Calculated properties

- Hg2 Mg1 Te4 Zn1 in R3m, Br on the Te site (Br_{Te}) (next to 3 Hg and 1 Zn), site fraction 1/16: r²SCAN a 4.555 Å, lattice constant c 44.92 Å, average nearest-neighbor distance at the 4-coordinate dopant site 2.938 Å, relative change in mean atomic volume 0.949 %